With HSE06 ΔSCF on r²SCAN+rVV10 geometries, we obtain for a surface Si atom (bonded to 4 Si; 1.9 Å below the adsorbate-free surface's top heavy atom; one of 2 alike) beside reacted InMe3 (split into CH3In (on Si) and 2 × CH3 (on Si)) on (2×2) adatom and rest-atom reconstruction of bare Si(111) (surface coverage 0.65 nm⁻²) (remark: its lab check passed, but had no case like this; the real surface's full reconstruction is left out; other products may be lower) a Si 2p3/2 BE (vs. E_vac of the adsorbate-free surface, one-point calibration to experiment) of 103.87 eV and a Si 2p3/2 chemical shift referenced to the substrate's own Si 2p3/2 line of -0.23 eV. Calculations on a Si atom (in Cl3Si; bonded to 3 Cl, and to 2 O of the surface) of reacted SiCl4 (split into Cl3Si (on Hf and O) and Cl (with no bond to the surface)) on hydroxylated monoclinic HfO2(-111), with 2.3 terminal OH, 2.3 bridging OH and 2.3 H2O per nm² (coverage 0.76 per nm²) with HSE06 ΔSCF on r²SCAN+rVV10 geometries (remark: its lab check passed, but had no case like this; other products may be lower) yield a Si 2p3/2 BE (vs. E_vac of the adsorbate-free surface, one-point calibration to experiment) of 107.53 eV.